Li2HfWO6 (R3) by PET-OMat-S (machine-learned potential) -> G_VRH 91.95 GPa, Young's modulus (Voigt–Reuss–Hill average) 222.7 GPa, stiffness matrix element C11 232.0 GPa, stiffness matrix element C12 44.79 GPa, stiffness matrix element C13 89.34 GPa, stiffness matrix element C33 256.5 GPa
HgTeWO₆ (P4̄2₁m) by PET-OMAD-S (machine-learned potential) -> G_VRH 20.05 GPa, Young's modulus (Voigt–Reuss–Hill average) 53.88 GPa, stiffness matrix element C11 121.0 GPa, stiffness matrix element C12 65.04 GPa, stiffness matrix element C13 27.95 GPa, stiffness matrix element C33 69.46 GPa
Li₄Na₃AgS₄ (P4̄3m) by SevenNet-0 (machine-learned potential) -> G_VRH 12.03 GPa, Young's modulus (Voigt–Reuss–Hill average) 32.63 GPa, maximum zone-centre phonon frequency ω_max of the modelled cell 302.9 cm-1, energy of mixing ΔE_mix (reference states: LiAgS and LiNaS, both in space group F4̄3m) -7.637 meV atom⁻¹
TiMoN₂ (P6̄m2) by PET-MAD-S 1.6 (machine-learned potential) -> G_VRH 171.7 GPa, Young's modulus (Voigt–Reuss–Hill average) 414.8 GPa, stiffness matrix element C11 471.1 GPa, stiffness matrix element C12 157.7 GPa, stiffness matrix element C13 91.72 GPa, stiffness matrix element C33 508.2 GPa
In2PAs (P213) by PET-OMat-S (machine-learned potential) -> G_VRH 25.51 GPa, Young's modulus (Voigt–Reuss–Hill average) 65.38 GPa, stiffness matrix element C11 85.53 GPa, stiffness matrix element C12 32.04 GPa, stiffness matrix element C44 24.72 GPa, ν_VRH 0.281
PtAuMg6 (P-6m2) by EAM (force field) -> G_VRH 22.52 GPa, Young's modulus (Voigt–Reuss–Hill average) 59.90 GPa, maximum zone-centre phonon frequency ω_max of the modelled cell 322.9 cm-1
W₃GeSi₅ (Fmm2) by PET-OMat-S (machine-learned potential) -> G_VRH 151.1 GPa, Young's modulus (Voigt–Reuss–Hill average) 364.5 GPa, ν_VRH 0.206, polycrystalline longitudinal elastic wave velocity vl 6.355 km/s, shear sound speed (polycrystalline) 3.865 km/s, θD^el 528.1 K
SnSi5C6 (Pm) by PET-MAD-S 1.6 (machine-learned potential) -> G_VRH 157.6 GPa, Young's modulus (Voigt–Reuss–Hill average) 373.1 GPa, maximum zone-centre phonon frequency ω_max of the modelled cell 891.1 cm-1
Sc₅AlN₆ (C2/m) by GGA-PBE -> G_VRH 150.9 GPa, Young's modulus (Voigt–Reuss–Hill average) 362.7 GPa
SrAgSeF (P4/nmm) by GGA-PBE -> G_VRH 24.95 GPa, Young's modulus (Voigt–Reuss–Hill average) 64.60 GPa, stiffness matrix element C11 97.58 GPa, stiffness matrix element C12 31.18 GPa
Ga3NPAs (P3m1) by SevenNet-l3i5 (machine-learned potential) -> G_VRH 32.21 GPa, Young's modulus (Voigt–Reuss–Hill average) 85.32 GPa, stiffness matrix element C11 126.8 GPa, stiffness matrix element C12 67.53 GPa, stiffness matrix element C13 44.55 GPa, stiffness matrix element C33 163.6 GPa
TiVO₄ (Pc) by MACE-MPA-0 (machine-learned potential) -> G_VRH 78.49 GPa, Young's modulus (Voigt–Reuss–Hill average) 201.6 GPa